Computed values

* an O dangling bond (backed by one Si) with added H near the interface of amorphous SiO2 on monolayer MoS2, 0.8 Å into the amorphous SiO2 from interface 2: r2SCAN+rVV10 (remark: one site in one model; a lower structure may be missing; the same calculation in HSE06 missed its lab check) binding energy (positive if bound) relative to interstitial H 5.1 Å into the amorphous SiO2 (Fermi level at mid-gap of monolayer MoS2) 3.31 eV, binding energy (positive if bound) relative to interstitial H 5.1 Å into the amorphous SiO2 (Fermi level at the CBM of monolayer MoS2) 3.04 eV